Simulation summary

formula, symmetry, system, theory, remark, σ_ideal/E
lithium metaniobate (LiNbO3), R3c, "LiNbO3 structure, under uniaxial compressive stress along [10-10]", r²SCAN, not checked against measurements; in r2SCAN an instability sets in before the peak, 0.292
silicon(IV) oxide (SiO2), P3121, "low-quartz structure, tension ∥ [0001], all other σij = 0", r²SCAN, this method missed its lab check; in r2SCAN an instability sets in before the peak, 0.793